At the PBEsol level, Mn$_2$Pt$_5$NiLa$_4$Si$_8$ [Fmm2] shows a calculated bandgap of 0.0 eV.
At the HSE12+SOC level, the (100) surface of AlScGe [C2/m] (12.3 Å film) shows a calculated bandgap of 0.0 eV.
According to PBEsol, the (100) surface of ReCaBa$_2$O$_6$ [I4/m] (8.8 Å film) has a calculated bandgap of 0.0 eV.
At the HSE06 level, the (10$\bar{1}$0) surface of SnIn$_5$ [R32] (4.9 Å film) shows a calculated bandgap of 0.0 eV.
According to PBEsol, GaAlFe$_6$B [P$\bar{6}$] has a calculated bandgap of 0.0 eV.
At the HSE06 level, the (10$\bar{1}$1) surface of AsTe$_2$ [P$\bar{3}$m1] (15.0 Å film) shows a calculated bandgap of 0.0 eV.
According to HISS+SOC, the (11$\bar{2}$0) surface of ZnCaSbH [R$\bar{3}$m] (6.5 Å film) has a calculated bandgap of 1.4 eV.
According to HSE06, BaGa2B2O7 [R32] has a calculated bandgap of 5.7 eV.
According to SCAN+rVV10, the (010) surface of Ag2TlAsS4 [I222] (16.9 Å film) (remark: doubtful: the cells may differ in a second way, such as a distortion that only some of them made, so their differences needn't come from the stated change) has a calculated bandgap of 1.1 eV.
According to HSE06, the (100) surface of ScY$_2$Ge$_2$ [P4/mbm] (10.9 Å film) has a calculated bandgap of 0.0 eV.
According to r²SCAN+SOC, PdTi$_2$Ge$_2$ [P4/mbm] has a calculated bandgap of 0.0 eV.
According to r2SCAN, Y3Zn [Cmmm] has a calculated bandgap of 0.0 eV.
At the HSE06 level, RhRuSrP$_2$ [I$\bar{4}$m2] shows a calculated bandgap of 0.0 eV.
At the PBEsol level, the (10$\bar{1}$0) surface of Al$_3$ZnCa$_3$Ge$_2$ [P$\bar{6}$2m] (18.1 Å film) shows a calculated bandgap of 0.0 eV.
At the HSE06 level, Ba2IrGa [R3m] shows a calculated bandgap of 0.0 eV.
At the HISS level, the (10-10) surface of BaIrO3 [P63mc] (9.9 Å film) (remark: doubtful) shows a calculated bandgap of 0.3 eV. When bulk BaIrO3 (9R, C2/m) is measured, the optical gap is 0.15 eV (single crystal, approximate, gap opening below the 180 K magnetic transition).